DFT results

r2SCAN with HSE06 band edges gives the point defect Ni_i in Al7BN8 [Cm] (atomically ordered alloy, growth limit most favourable to defect formation, nickel chemical potential of 0 eV measured from the element) (remark: a lower state may be missing; not checked against measurements) an energy of defect formation with the Fermi level at the gap centre of 2.26 eV.

r2SCAN+rVV10 with HSE06 band edges gives Bi on Te's site in ZnTe [F-43m] (with the pure elements as reservoirs) (remark: not checked against measurements) an energy of defect formation with the Fermi level at the gap centre of 1.71 eV and a defect charge state q (E_F at midgap) of -1 e.

rev-vdW-DF2 with HSE06 band edges predicts that the point defect Co_Ga in ordered Ga0.75Al0.25P [P-43m] (ordered alloy, chemical potentials referenced to the elemental phases) (remark: not checked against measurements) has an energy of defect formation with the Fermi level at the gap centre of 1.49 eV and a defect charge state q (E_F at midgap) of -1 e.

HSE gives the point defect Co_i in ordered In0.25Al0.75As [P-43m] (ordered alloy, chemical potentials referenced to the elemental phases) (remark: a lower state may be missing; a hybrid suits this metal reservoir poorly; not checked against measurements) an energy of defect formation with the Fermi level at the gap centre of 0.98 eV, a defect charge state q (E_F at midgap) of 1 e, a defect formation energy of the +2 charge state for E_F at the valence band edge of -0.23 eV, a defect formation energy of the +1 charge state for E_F at the valence band edge of -0.09 eV and a defect formation energy of the 0 charge state for E_F at the valence band edge of 1.93 eV.

rev-vdW-DF2 with HSE06 band edges gives the point defect Ru_Mg in ordered Mg0.75Cd0.25Te [P-43m] (ordered alloy, chemical potentials referenced to the elemental phases) (remark: not checked against measurements) an energy of defect formation with the Fermi level at the gap centre of 4.53 eV and a defect charge state q (E_F at midgap) of 1 e.

r2SCAN with HSE06 band edges predicts that Cd-site vanadium in cubic cadmium sulfide [F-43m] (atoms exchanged with reservoirs of the pure elements) (remark: not checked against measurements) has an energy of defect formation with the Fermi level at the gap centre of -0.69 eV and a defect charge state q (E_F at midgap) of 1 e.

rev-vdW-DF2 with HSE06 band edges gives the point defect Ti_i in stibnite antimony trisulfide [Pnma] (atoms exchanged with reservoirs of the pure elements) (remark: a lower state may be missing; not checked against measurements) an energy of defect formation with the Fermi level at the gap centre of -1.59 eV and a defect charge state q (E_F at midgap) of 4 e.

HSE gives interstitial Mn in Ge4Se3S [P-1] (an ordered alloy, with the pure elements as reservoirs) (remark: a lower state may be missing; a hybrid suits this metal reservoir poorly; not checked against measurements) an energy of defect formation with the Fermi level at the gap centre of 0.07 eV, a defect charge state q (E_F at midgap) of 2 e, a defect formation energy of the +2 charge state for E_F at the valence band edge of -1.40 eV, a defect formation energy of the +1 charge state for E_F at the valence band edge of -0.51 eV and a defect formation energy of the 0 charge state for E_F at the valence band edge of 0.62 eV.

r2SCAN with HSE06 band edges predicts that Pt on La's site in hexagonal La2O3 [P-3m1] (with the pure elements as reservoirs) (remark: not checked against measurements) has an energy of defect formation with the Fermi level at the gap centre of 8.00 eV and a defect charge state q (E_F at midgap) of -1 e.

HSE gives interstitial Ar in InAlP2 [P-4m2] (with the pure elements as reservoirs) (remark: a lower state may be missing; not checked against measurements) an energy of defect formation with the Fermi level at the gap centre of 4.77 eV, a defect charge state q (E_F at midgap) of 0.00 e, a defect formation energy of the +2 charge state for E_F at the valence band edge of 3.68 eV and a defect formation energy of the 0 charge state for E_F at the valence band edge of 4.77 eV.

r2SCAN with HSE06 band edges gives the point defect Mo_Ti in rhombohedral barium titanate (atoms exchanged with reservoirs of the pure elements) (remark: not checked against measurements) an energy of defect formation with the Fermi level at the gap centre of 2.32 eV and a defect charge state q (E_F at midgap) of 2 e.

r2SCAN with HSE06 band edges predicts that the point defect Si_i in hexagonal germanium dioxide (atoms exchanged with reservoirs of the pure elements) (remark: a lower state may be missing; an unsure finite-size correction; the guest may have taken a host atom's site; not checked against measurements) has an energy of defect formation with the Fermi level at the gap centre of -2.25 eV.

r2SCAN+rVV10 with HSE06 band edges gives Al on Pb's site in galena (PbS) [Fm-3m] (with the pure elements as reservoirs) (remark: not checked against measurements) an energy of defect formation with the Fermi level at the gap centre of -0.61 eV and a defect charge state q (E_F at midgap) of 1 e.

HSE gives the point defect O_Sb in ordered Ga0.5Al0.5Sb [P-4m2] (ordered alloy, chemical potentials referenced to the elemental phases) (remark: not checked against measurements) an energy of defect formation with the Fermi level at the gap centre of -1.54 eV, a defect charge state q (E_F at midgap) of 1 e, a defect formation energy of the +1 charge state for E_F at the valence band edge of -2.08 eV and a defect formation energy of the -1 charge state for E_F at the valence band edge of -0.83 eV.

HSE predicts that the point defect Fe_Pb in rock-salt lead selenide [Fm-3m] (atoms exchanged with reservoirs of the pure elements) (remark: a hybrid suits this metal reservoir poorly; not checked against measurements) has an energy of defect formation with the Fermi level at the gap centre of 0.44 eV, a defect charge state q (E_F at midgap) of 0.00 e and a defect formation energy of the 0 charge state for E_F at the valence band edge of 0.44 eV.

HSE gives the point defect Ge_Li in ferroelectric lithium tantalate (atoms exchanged with reservoirs of the pure elements) (remark: not checked against measurements) an energy of defect formation with the Fermi level at the gap centre of 0.85 eV.

HSE gives Sb on Pb's site in Pb2ZrTiO6 [R3m] (on the 3a site with 9 O neighbours at a mean 2.77 Å, with the pure elements as reservoirs) (remark: not checked against measurements) an energy of defect formation with the Fermi level at the gap centre of 0.07 eV.

rev-vdW-DF2 with HSE06 band edges predicts that the point defect Hf_Al in ordered AlSb0.75As0.25 [P-43m] (ordered alloy, chemical potentials referenced to the elemental phases) (remark: not checked against measurements) has an energy of defect formation with the Fermi level at the gap centre of 1.30 eV and a defect charge state q (E_F at midgap) of 1 e.

HSE predicts that the point defect Sr_Sb in orthorhombic antimony selenide (Wyckoff 4c, CN = 6 (Se), d_avg = 2.95 Å, μ_i = μ_i(elemental phase)) (remark: not checked against measurements) has an energy of defect formation with the Fermi level at the gap centre of -3.66 eV, a defect charge state q (E_F at midgap) of -1 e, a defect formation energy of the +1 charge state for E_F at the valence band edge of -3.69 eV and a defect formation energy of the -1 charge state for E_F at the valence band edge of -2.94 eV.

r2SCAN with HSE06 band edges gives the point defect F_As in ordered Ga0.875Al0.125As [F-43m] (ordered alloy, 16e, first shell of 1 Al and 3 Ga at 2.45 Å on average, atoms exchanged with elemental reservoirs) (remark: not checked against measurements) an energy of defect formation with the Fermi level at the gap centre of -1.27 eV and a defect charge state q (E_F at midgap) of 0.00 e.

rev-vdW-DF2 with HSE06 band edges predicts that the point defect Bi_In in zinc-blende indium antimonide [F-43m] (atoms exchanged with reservoirs of the pure elements) (remark: an unsure finite-size correction; a lower state may be missing; not checked against measurements) has an energy of defect formation with the Fermi level at the gap centre of 1.09 eV and a defect charge state q (E_F at midgap) of 1 e.

HSE predicts that Li on Ge's site in diamond-cubic Ge [Fd-3m] (with the pure elements as reservoirs) (remark: an unsure finite-size correction; not checked against measurements) has an energy of defect formation with the Fermi level at the gap centre of 1.91 eV, a defect charge state q (E_F at midgap) of -1 e, a defect formation energy of the -1 charge state for E_F at the valence band edge of 2.29 eV, a defect formation energy of the -2 charge state for E_F at the valence band edge of 2.68 eV and a defect formation energy of the -3 charge state for E_F at the valence band edge of 3.29 eV.

rev-vdW-DF2 with HSE06 band edges gives the point defect Pt_Al in ordered Sc0.125Al0.875N [Cm] (ordered alloy, Wyckoff position 2a, coordinated by 4 N at an average distance of 1.91 Å, chemical potentials referenced to the elemental phases) (remark: not checked against measurements) an energy of defect formation with the Fermi level at the gap centre of 6.96 eV and a defect charge state q (E_F at midgap) of 0.00 e.

rev-vdW-DF2 with HSE06 band edges gives the point defect Ag_Si in zircon (ZrSiO4) (atoms exchanged with reservoirs of the pure elements) (remark: not converged with the cell's size; not checked against measurements) an energy of defect formation with the Fermi level at the gap centre of 10.82 eV and a defect charge state q (E_F at midgap) of -2 e.